First-principles data

When Mg3FeO4 [Pm-3m, No. 221] (ion: H, by: interstitial, directions: 1) is calculated with a learned potential (on structures that it relaxed and DFT didn't), the ML-potential diffusion barrier for interstitial hydrogen along the most favourable path is 0.452 eV.
When Ti2TaC2 [C2/c] (ion: H, by: interstitial, directions: 1) is calculated with a learned potential (on structures that it relaxed and DFT didn't), the ML-potential diffusion barrier for interstitial hydrogen along the most favourable path is 0.81 eV.
We ran a learned potential (on structures that it relaxed and DFT didn't) on magnesium monoxide (MgO) [Fm-3m, No. 225] (ion: H, by: interstitial, directions: 1) and found that its ML-potential diffusion barrier for interstitial hydrogen along the most favourable path is 0.45 eV.
When cubic lanthanum aluminium oxide [Pm-3m, No. 221] (ion: H, by: interstitial, directions: 1) is calculated with a learned potential (on structures that it relaxed and DFT didn't), the ML-potential diffusion barrier for interstitial hydrogen along the most favourable path is 0.303 eV.
When rock salt burnt lime (ion: H, by: interstitial, directions: 1) is calculated with a learned potential (on structures that it relaxed and DFT didn't), the ML-potential diffusion barrier for interstitial hydrogen along the most favourable path is 0.77 eV.
When thortveitite-type scandium digermanate (ion: H, by: interstitial, directions: 1) is calculated with a learned potential (on structures that it relaxed and DFT didn't), the ML-potential diffusion barrier for interstitial hydrogen along the most favourable path is 0.607 eV.
When Pd5B [P21/c, No. 14] (ion: H, by: interstitial, directions: 1) is calculated with a learned potential (on structures that it relaxed and DFT didn't), the ML-potential diffusion barrier for interstitial hydrogen along the most favourable path is 0.19 eV.
When Ga4V2O9 [C2/m, No. 12] (ion: H, by: interstitial, directions: 1) is calculated with a learned potential (on structures that it relaxed and DFT didn't), the ML-potential diffusion barrier for interstitial hydrogen along the most favourable path is 0.462 eV.
When LiNbO3-type lithium metatantalate (ion: H, by: interstitial, directions: 1) is calculated with a learned potential (on structures that it relaxed and DFT didn't), the ML-potential diffusion barrier for interstitial hydrogen along the most favourable path is 0.526 eV.